{"formula": "extra K atom in amorphous fluorosilicate glass (SiOF) with 7% F", "case": "for q = +1, averaged over cells with only the lowest-energy site of each counted", "xc": "r2SCAN", "remark": "this method missed its lab check; the glass is a bond-switching model", "distance from K to its nearest atom [Å]": 2.69}
{"formula": "potassium interstitial in amorphous Al2SiO5", "case": "for q = +1, averaged over cells with only the lowest-energy site of each counted", "xc": "r2SCAN", "remark": "this method missed its lab check; a learned potential made the glass", "distance from K to its nearest atom [Å]": 2.53}